First-principles data

gallium- and lanthanum-codoped wurtzite AlN, with 16.7% and 16.7% of cation sites occupied, respectively, stress-free, one Al32Ga8La8N48 SQS, homogeneous ferroelectric reversal along the path through the layered-hexagonal nonpolar reference; PBEsol (remark: the same calculation in r2SCAN+rVV10 missed its lab check; real films switch at far lower fields); intrinsic coercive field from the path's steepest slope (forward) 37.3 MV/cm; intrinsic coercive field from the path's steepest slope (backward) 33.8 MV/cm
polar orthorhombic (Pca21) ZrO2 with Sn on 6.25% of the cation sites, (111) film at +2% biaxial strain, one quasi-random Zr30Sn2O64 cell, uniform polarization reversal with oxygen crossing the cation planes, through Pbcm; r2SCAN (remark: the same calculation in r2SCAN+rVV10 missed its lab check; real films switch at far lower fields); intrinsic coercive field from the path's steepest slope (forward) 14.5 MV/cm; intrinsic coercive field from the path's steepest slope (backward) 15.1 MV/cm